According to PBEsol ΔSCF on r2SCAN+rVV10 geometries, a surface Cu atom (bonded to O; 3.2 Å below the adsorbate-free surface's top heavy atom; one of 6 alike) beside reacted AlMe3 (split into CH3Al (on O), CH3 (on O) and CH3CuO (with CuO from the slab, with no bond to the surface)) on pristine Cu2O(111) (areal coverage of 0.81 per square nanometer) (remark: its lab check passed, but had no case like this; another termination may be more stable; the surface is metastable, as it has a lower form; includes a rearrangement of the slab; other products may be lower; less sure for a transition metal in a compound) has a XPS chemical shift of Cu 2p3/2 from the substrate component of -0.08 eV.

At the HISS level, a Ge_Si center in Si2N2O (space group #36) (spin magnetic moments of 0 and 1 μB in charge states 0 and -1, respectively) (remark: one charge is never the lowest (negative U); this method missed its lab check) shows an acceptor ionization energy (0/−) of 6.77 eV and a (0/−) defect level below the bottom of the conduction band of 0.66 eV.

According to r2SCAN+rVV10, the reaction N-SiH2(NHtBu)* + H → N-SiH2* + tBuNH2 (ligand's removal by a hydrogen atom; following N-H* + SiH2(NHtBu)2 → N-SiH2(NHtBu)* + tBuNH2; the grafted Si is bonded to one NH of the surface) on β-phase Si3N4(0001) at coverages of 6.0 NH2 nm⁻² and 6.0 NH nm⁻² (A_cell = 1.50 nm²) (remark: not checked against measurements) has a final-state energy with the by-product desorbed, referenced to the isolated reactants of -0.11 eV.

According to harmonic transition-state theory on rev-vdW-DF2, the reaction Al(CH3CH(CH2)CH3)3I* + Cu* → Al(CH3CH(CH2)CH3)2I* + Cu(CH3CH(CH2)CH3)* on Al/Cu-terminated θ-CuAl2(101) (remark: this method missed its lab check on barriers) has a log10 of the forward rate constant in site⁻¹ s⁻¹ at 200 °C and unit coverages of 4.8, a log10 of the forward rate constant in site⁻¹ s⁻¹ at 300 °C and unit coverages of 6.2 and a log10 of the forward rate constant in site⁻¹ s⁻¹ at 400 °C and unit coverages of 7.1.

According to r2SCAN on r2SCAN+rVV10 geometries, a surface Hf atom (bonded to 6 O, and to Cl of the adsorbate; 1.1 Å below the adsorbate-free surface's top heavy atom; one of 2 alike) beside intact adsorbed HfCl4 on hydroxylated monoclinic HfO2(001), with 7.6 bridging OH per nm² (coverage 0.95 per nm²) (remark: partly dissociated, with a bond stretched by over 18%) has a Hf Bader charge (ground state) of 2.60 e, a QTAIM charge of Hf in the presence of the core hole, including the hole's charge of 2.73 e and a peak-to-peak variation of the initial-state hafnium 4f7/2 shift among like atoms of 0.26 eV.

At the r2SCAN+rVV10 level, antipolar orthorhombic Pbca Hf0.5Zr0.5O2 with a scandium cation fraction of 12.5% and a compensating oxygen-vacancy concentration of 3.12% of O sites (film constrained in plane to the (001) net of the polar phase, biaxially strained by +2%, own lowest-energy orientation, alloy modeled by one Hf14Zr14Sc4O62 SQS) (remark: not checked against measurements) shows an energy difference from the polar Pca2_1 film, E − E_film(Pca2_1) of -18.1 meV per formula unit.

At the RPBE ΔSCF on r2SCAN+rVV10 geometries level, a Cl atom (in ClSi; bonded to Si) of reacted SiCl4 (split into ClSi (on Ta) and 3 × Cl (on Ta)) on bare Ta(110) (coverage 0.81 per nm²) (remark: not checked against measurements; other products may be lower) shows a Cl 2p3/2 BE shift (after adding the work function of the surface without adsorbates, reference: Cl attached to Si in SiCl4 vapor) of -3.02 eV.

According to HSE06 on r2SCAN+rVV10 geometries, layered hexagonal (held flat) ZnO with Sn on 2.08% of the cation sites and compensating vacancies on 2.08% of the cation sites (stress-free, one quasi-random Zn46SnO48 cell) (remark: not checked against measurements) has a valence-band-edge shift from the wurtzite phase, referenced to the anions of -0.47 eV and a conduction-band offset relative to the wurtzite phase, aligned at the anions of 0.07 eV.

According to DFT (PBEsol), Zn/Hf co-substituted wurtzite GaN with cation-site fractions of 16.7% Zn and 16.7% Hf ((0001) film with εxx = εyy = -2% in the film plane, one Ga32Zn8Hf8N48 SQS supercell, all dipoles reversed together via the layered hexagonal structure) (remark: the same calculation in r2SCAN+rVV10 missed its lab check; real films switch at far lower fields) has an intrinsic coercive field from the maximum slope of the switching path, forward of 36.8 MV/cm and an ideal coercive field from the steepest point of the switching energy profile, backward of 36.4 MV/cm.

According to HSE06 on r2SCAN geometries, a Zn atom (bonded to 4 O; 3.32 Å from the defect) at an O vacancy holding one H (charge -1; as H on metal; the missing O was bonded to 3 In; nearest metals In at 1.7 Å, In at 1.9 Å, In at 2.2 Å, In at 3.3 Å and In at 3.7 Å) in In-Zn-O in the amorphous phase (In:Zn at. ratio 2:1) (remark: such values missed their lab check; a learned potential made the glass; it may ionize in a larger cell; metals trap two of the electrons, and in HSE06 such forms are almost never as stable as charge +1) has a zinc-67 quadrupolar coupling C_Q of 20.7 MHz.

At the HSE06 on r2SCAN geometries level, an H atom (neighbours Zn at 1.53 Å (which has 3 O); nearest O at 2.81 and 2.86 Å) at an O vacancy holding two H (charge 0; as two H on metals; the missing O was bonded to 1 Ga and 3 Zn; nearest metals Ga at 1.8 Å, Zn at 2.1 Å, Zn at 2.2 Å, Zn at 3.1 Å and Zn at 3.2 Å) in Ga-Zn-O in the amorphous phase (Ga:Zn at. ratio 1:2) (remark: such values missed their lab check, which had only other elements; a learned potential made the glass; includes a lasting rearrangement of the glass) shows a C_Q (e²qQ/h) of ²H of 0.072 MHz and a ηQ of 0.04.

According to LAK on r2SCAN geometries, an O atom (bonded to 2 Ga and 1 Zn at 1.84 to 1.96 Å) in Ga-Zn-O in the amorphous phase (Ga:Zn at. ratio 2:1) (non-defective cell, melt-quench realization 4) (remark: such values missed their lab check; a learned potential made the glass) has a C_Q (e²qQ/h) of ¹⁷O of 5.89 MHz.